Computed values

When orthorhombic B6NP5 in Pmm2 is calculated with PET-OMat-S (machine-learned potential), the energy of formation is -0.36 eV/atom.
We ran r2SCAN on Al2GeO2 in I4/mmm and found that its energy of formation is -1.66 eV/atom.
We ran PET-MAD-S 1.6 (machine-learned potential) on monoclinic Bi3Te2S2 in C2/m (remark: doubtful: it relaxed to a cell whose proportions differ from the given one's by over 8%) and found that its shear modulus (Hill average) is 8.47 GPa, its Young's modulus (Hill average) is 23.01 GPa, its Poisson's ratio (Hill average) is 0.358, its longitudinal speed of sound in a polycrystal is 2.393 km/s, its transverse speed of sound in a polycrystal is 1.127 km/s and its elastic Debye temperature is 117.0 K.
When monoclinic PtCoGeSi in Pm is calculated with BLYP, the volume is 15.3 Å³/atom.